At the GGA-PBEsol level, ordered Mg₀.₅Zn₀.₅O (space group R3̄m) (ε_biax = +2% in the (0001) plane, all other strains zero) shows an average nearest-neighbor distance of 2.142 angstrom, a d_min(Mg–first shell) of 2.135 angstrom and a maximum distance from Mg to its first-shell neighbors of 2.135 angstrom.
At the GGA-PBE level, RhPtAl2 (space group P4/mmm) (on the lattice of RhNiAl2) shows an average nearest-neighbor distance of 2.545 angstrom and an average of the 8 shortest interatomic distances from the Pt site of 2.582 angstrom.
According to DFT-LDA, PdSn₄ (space group Ccce) (at the lattice parameters of AuSn₄) has an average nearest-neighbor distance of 2.796 angstrom and an average of the 8 shortest interatomic distances from the Pd site of 2.800 angstrom.
According to GGA-PBEsol, TiRuO₄ (space group P2₁/c) (+1.12% shear deformation between [001] and [010]) has an average nearest-neighbor distance of 1.963 angstrom, a d_min(Ti–first shell) of 1.962 angstrom and a maximum distance from Ti to its first-shell neighbors of 2.043 angstrom.
According to GGA-PBE, a 2D sheet of ZrSe₂ has an average nearest-neighbor distance of 2.702 angstrom, a vertical distance between the top and bottom atoms of 3.165 angstrom, a lattice constant a of 3.793 angstrom and an average of the 6 shortest interatomic distances from the Zr site of 2.702 angstrom.
According to GGA-PBE, ordered Sn₀.₅Si₀.₅O₂ (space group Cmmm) ([100] axis strained by +1%, remaining dimensions unchanged) has an average nearest-neighbor distance of 1.864 angstrom, a d_min(Si–first shell) of 1.793 angstrom and a maximum distance from Si to its first-shell neighbors of 1.880 angstrom.
At the GGA-PBEsol level, pyrite-type PtP2 (space group Pa-3) (+3% biaxial strain in the (001) plane, other dimensions held) shows an average nearest-neighbor distance of 2.284 angstrom, a d_min(P–first shell) of 2.220 angstrom and a maximum distance from P to its first-shell neighbors of 2.452 angstrom.
At the GGA-PBEsol level, a 2D sheet of CoPtBr₄ shows an average nearest-neighbor distance of 2.499 angstrom, a vertical distance between the top and bottom atoms of 2.812 angstrom, a lattice constant a of 3.751 angstrom, a lattice parameter b of 6.411 angstrom and an average of the 6 shortest interatomic distances from the Pt site of 2.583 angstrom.